BaMg5Ga2 [Immm], neutral barium monovacancy (V(Ba)), supercell of 32 atoms by r2SCAN -> mean outward shift of the defect site's first shell of neighbours -0.017 Å, largest shift of a host atom 0.075 Å
IrCuAl2 [Cmme], neutral aluminum-on-iridium antisite defect (Al(Ir)), supercell of 32 atoms by r2SCAN -> mean outward shift of the defect site's first shell of neighbours 0.019 Å, largest shift of a host atom 0.141 Å